* Cu5 Pd1(100) surface [Cmmm], 5.5 Å thick: DFT-PBEsol surface formation energy 1.85 J/m²
* CsO2Cl [Cmcm], (100) surface, 12.9 Å film: DFT-r2SCAN ionisation energy 4.91 eV